First-principles data

When an O atom (bonded to 2 In, 1 Ga and 1 Zn; 3.19 Å from the defect) at an O vacancy (charge 0; the missing O was bonded to 2 Ga and 1 Zn; nearest metals Ga at 1.3 Å, Zn at 1.9 Å, Ga at 2.5 Å, Ga at 3.1 Å and Zn at 3.4 Å) in amorphous InGaZnO4 is calculated with r2SCAN (remark: not checked against measurements; a learned potential made the glass; with the core hole its sign may differ), the initial-state chemical shift of the O 1s binding energy from its mean in the defect-free film is 0.10 eV and the initial-state oxygen 1s core-electron binding energy minus that of the same atom without the defect is -0.27 eV.